{"compound": "layer of atomic H on stepped Ir(211)", "system": "15.1 at./nm² of H", "method": "RPBE on rescaled rev-vdW-DF2 geometries", "remark": "the same calculation in rev-vdW-DF2 missed its lab check on pure metals", "mean adsorption energy per adsorbed H atom w.r.t. ½ H₂ in the gas phase, negative if exothermic [eV]": -0.43}
{"compound": "atomic H adsorbed as a layer on the Si-terminated (011) face of PtSi", "system": "b shortest, c longest axis, H at 10.1 atoms/nm²", "method": "RPBE on rescaled rev-vdW-DF2 geometries", "remark": "the same calculation in rev-vdW-DF2 missed its lab check on pure metals; metastable, as a structure with two adatoms bonded lies lower", "mean adsorption energy per adsorbed H atom w.r.t. ½ H₂ in the gas phase, negative if exothermic [eV]": -0.19}
{"compound": "layer of atomic H on the ferromagnetic Co(0001) surface", "system": "10.5 at./nm² of H", "method": "RPBE on rescaled rev-vdW-DF2 geometries", "remark": "the same calculation in rev-vdW-DF2 missed its lab check on pure metals", "mean adsorption energy per adsorbed H atom w.r.t. ½ H₂ in the gas phase, negative if exothermic [eV]": -0.36}
{"compound": "Ru(10-10) covered with a layer of atomic H", "system": "14.4 at./nm² of H", "method": "rev-vdW-DF2", "remark": "this method missed its lab check on pure metals", "mean adsorption energy per adsorbed H atom w.r.t. ½ H₂ in the gas phase, negative if exothermic [eV]": -0.53}
{"compound": "Rh(100) covered with a layer of atomic H", "system": "15.5 at./nm² of H", "method": "RPBE on rescaled rev-vdW-DF2 geometries", "remark": "the same calculation in rev-vdW-DF2 missed its lab check on pure metals", "mean adsorption energy per adsorbed H atom w.r.t. ½ H₂ in the gas phase, negative if exothermic [eV]": -0.32}